Computed values

MACE-MPA-0 (machine-learned potential) gives Ti₂W₂Co₂NiPt [Cmmm, #65] an energy of mixing from TiWCoPt and TiWCoNi in the Pmmm structure of 2.696 meV/atom.